Simulation summary

We ran rev-vdW-DF2//r²SCAN+rVV10 on the reaction HfCpCl3 → Hf(C5H5)Cl2* + Cl* (HfCpCl3 = trichloro(cyclopentadienyl)hafnium) at a full inhibitor layer of (dimethylamino)trimethylsilane (bound by SiMe3(NMe2) → SiC5H14N* + ½ H2; 1.9 per nm²), less one molecule per cell, on clean Ru(0001) (1.57 nm² supercell) (remark: not checked against measurements) and found that its reaction energy (from the separated reactants to the adsorbed products) is -2.38 eV.

We ran rev-vdW-DF2 on the loss of one H atom from adsorbed CH₂CCHC(CH₂)OH to the Mo(111) surface, leaving CH₂CCHC(CH₂)O* and H* (remark: not checked against measurements) and found that its reaction energy (each species adsorbed separately) is -1.28 eV.